Simulation summary

With r²SCAN, we obtain for vanadium-site niobium (Nb_V) in zircon-type yttrium orthovanadate (1/6 substitution) a cell length a of 7.151 angstrom, a length of lattice vector c of 6.360 angstrom, a mean dopant–neighbour distance over the 4 closest atoms of 1.834 angstrom and an atomic volume change ΔΩ/Ω_0 of 1.582 %.

With r²SCAN, we obtain for tetragonal LaIr₂GaGe (P4/nmm, #129) a cell length a of 4.224 angstrom and a length of lattice vector c of 10.50 angstrom.

Calculations on Ti3Nb2Ge3 (P63/mcm) with r²SCAN yield a cell length a of 7.639 angstrom and a length of lattice vector c of 5.303 angstrom.

Calculations on rhodium-site ruthenium (Ru_Rh) in tetragonal YRh₄Ge₂ (P4₂/mnm, #136) (1/16 substitution) with r²SCAN yield a cell length a of 7.652 angstrom, a length of lattice vector c of 3.856 angstrom, a mean dopant–neighbour distance over the 9 closest atoms of 2.646 angstrom and an atomic volume change ΔΩ/Ω_0 of 0.021 %.